DFT results

With r²SCAN+SOC, we obtain for triclinic Na6Zn(SO4)4·2H2O in P-1, no. 2 a valence spin splitting of 0.00 meV, a valence spin splitting coefficient α of 0.00 eV Å, a conduction spin splitting of 0.00 meV and a conduction spin splitting coefficient α of 0.00 eV Å. Calculations on Ba6Bi3P in P21/c with r²SCAN+SOC yield a valence spin splitting of 0.00 meV, a valence spin splitting coefficient α of 0.00 eV Å, a conduction spin splitting of 0.00 meV and a conduction spin splitting coefficient α of 0.00 eV Å.